Computed values

BaMgPdZn (#8) was studied in HSE06 hybrid DFT, where its atomic volume equals 27.0 Å³ per atom. Within DFT (PBEsol), Cu2CdTiS4 (#121) is found to have an atomic volume of 19.5 Å³ per atom. CaPd2PSi (#107) (using the CaPd2PAs cell parameters) was studied in DFT (PBEsol), where its phonon resistivity ρph perpendicular to c at T = 300 K equals 41.85 micro-ohm cm, its c-axis electron-phonon resistivity at 300 K equals 18.33 micro-ohm cm, its dimensionless electron–phonon coupling λel-ph equals 0.496 and its electronic MFP λe (T = 300 K) equals 5.727 nm. Within MACE-MPA-0 (machine-learned potential), SrCdCu4O6 (#25) ((001) plane strained biaxially by +2.4%) (remark: without LO-TO splitting) is found to have a highest phonon wavenumber at q = 0 (without LO–TO splitting) of 536 cm^-1.